compound, symmetry, case, method, result
Rh2Sn, "Pnma, no. 62", "(001) face, 16.0 Å thin film", SOGGA, DOS near EF (about ±0.2 eV) 0.899 states/eV per atom
TiTaCu, "P4/nmm, no. 129", -, HSEsol, theoretical band gap 0.0 eV
SrPt4Ge12, Im-3, "Si substituting for Ge, 1 in 24", DFT-r2SCAN, lattice parameter a 8.671 Å; average of the 4 shortest interatomic distances from the doping site 2.455 Å; change in average atomic volume -0.422 %
Sc4HfAl2, "R-3m, no. 166", "(0001) face, 7.3 Å thin film", DFT-HSE06, DOS near EF (about ±0.2 eV) 1.063 states/eV per atom